Calculated properties

At the r²SCAN level, K3Sc3SnS8 (space group R-3m) (300 K) shows a heat-carrier mean free path (median) of 25 nm, a thermal-conductivity-weighted median phonon group velocity of 2.9 km s⁻¹ and a median relaxation time of heat-carrying phonons of 7.4 ps.
According to r²SCAN, wurtz-stannite Li2CdGeO4 (600 K) has a heat-carrier mean free path (median) of 24 nm, a thermal-conductivity-weighted median phonon group velocity of 2.4 km s⁻¹ and a median relaxation time of heat-carrying phonons of 8.1 ps.
According to r²SCAN, CaTiO3 (space group P21/c) (at 300 K) has a heat-carrier mean free path (median) of 23 nm, a thermal-conductivity-weighted median phonon group velocity of 3.4 km s⁻¹ and a median relaxation time of heat-carrying phonons of 5.7 ps.
At the r²SCAN level, Pr3WO6(BO3) (space group P63) (at 600 K) shows a heat-carrier mean free path (median) of 14 nm, a thermal-conductivity-weighted median phonon group velocity of 2.7 km s⁻¹ and a median relaxation time of heat-carrying phonons of 4.2 ps.
At the r²SCAN+rVV10 level, ordered Mg0.75Zn0.25Te (space group P-43m) (300 K) shows a heat-carrier mean free path (median) of 200 nm, a thermal-conductivity-weighted median phonon group velocity of 2.0 km s⁻¹ and a median relaxation time of heat-carrying phonons of 110 ps.
According to r²SCAN, CuBe2GaS4 (space group I-42m) (at 600 K) has a heat-carrier mean free path (median) of 66 nm, a thermal-conductivity-weighted median phonon group velocity of 3.2 km s⁻¹ and a median relaxation time of heat-carrying phonons of 21 ps.
According to r²SCAN+U, CaSc2VO6 (space group P1) (600 K) has a heat-carrier mean free path (median) of 17 nm, a thermal-conductivity-weighted median phonon group velocity of 4.2 km s⁻¹ and a median relaxation time of heat-carrying phonons of 3.7 ps.
At the r²SCAN+rVV10 level, SrCuScTe2Se (space group Cmcm) (300 K) shows a heat-carrier mean free path (median) of 21 nm, a thermal-conductivity-weighted median phonon group velocity of 2.0 km s⁻¹ and a median relaxation time of heat-carrying phonons of 10 ps.
At the r²SCAN level, CaMg6ZnO8 (space group P4/mmm) (300 K) shows a heat-carrier mean free path (median) of 48 nm, a thermal-conductivity-weighted median phonon group velocity of 5.3 km s⁻¹ and a median relaxation time of heat-carrying phonons of 10 ps.
According to r²SCAN, YNbN2 (space group P63/mmc) (300 K) has a heat-carrier mean free path (median) of 160 nm, a thermal-conductivity-weighted median phonon group velocity of 3.5 km s⁻¹ and a median relaxation time of heat-carrying phonons of 44 ps.
At the r²SCAN level, YP5O14 (space group C2/c) (at 300 K) shows a heat-carrier mean free path (median) of 28 nm, a thermal-conductivity-weighted median phonon group velocity of 3.3 km s⁻¹ and a median relaxation time of heat-carrying phonons of 7.0 ps.
According to r²SCAN+U, Mo2O3 (space group R-3c) (600 K) has a heat-carrier mean free path (median) of 41 nm, a thermal-conductivity-weighted median phonon group velocity of 3.6 km s⁻¹ and a median relaxation time of heat-carrying phonons of 10 ps.